Simulation summary

compound & space group & case & functional & energy of substitution [eV] \\
\hline
ZrTi2N4 & Cmcm & C substituting for N (next to 2 Ti and 2 Zr), 1 in 24 & DFT (r2SCAN) & 4.09 \\
L12 Pd3Sn & - & Ir_Pd center, site fraction 1/24 & DFT (r2SCAN) & 1.20 \\